Calculated properties

1. intermetallic Ti₇Co₆ (No. 166): MEAM (force field) K0 163 GPa
2. barium lanthanum yttrium oxide Ba₈LaYO₁₀ (No. 75): SevenNet-0 (machine-learned potential) K0 59 GPa
3. Cd₃Hg₄STe₆ (No. 8): DFT (PBEsol) K0 43 GPa
4. intermetallic Mo₅Al (No. 12): EAM (force field) K0 196 GPa
5. Cd3Zn2Te5 (Cm): PET-MAD-S 1.6 (machine-learned potential) K0 41 GPa
6. gallium germanide Ga₅Ge (No. 65): DFT (PBEsol) K0 62 GPa
7. Al4AsP3 (Pm-3m): GFN1-xTB (tight binding) K0 90 GPa
8. intermetallic Rb₄CdZnSn₂ (No. 12): DFT (PBEsol) K0 14 GPa